First-principles data

According to r2SCAN with HSE06 band edges, CuSi on amorphous ZrO2 (remark: a learned potential made the glass; doubtful) has a Schottky barrier height for holes of 3.85 eV.

According to r2SCAN+rVV10, F-43m AlAs(110) on R-3 CaPtF6(01-12) has an ideal work of separation (W_sep) of 0.903 J m-2, a shortest interatomic distance across the interface of 1.70 Å and an interface dipole of 0.0466 eV.

At the r2SCAN+rVV10 level, the Im-3m Na (110)/Pbcn Rh2O3 (001) interface (remark: this method failed a lab check: work of separation) shows an ideal work of separation (W_sep) of 2.26 J m-2.

According to r2SCAN+rVV10 with HSE06 band edges, Fm-3m Au (111)/Pm-3m Sr3BiN (100), fit 3 (remark: this method failed a lab check: a barrier's change between two metals on one substrate) has a Schottky barrier height for electrons of 0.763 eV.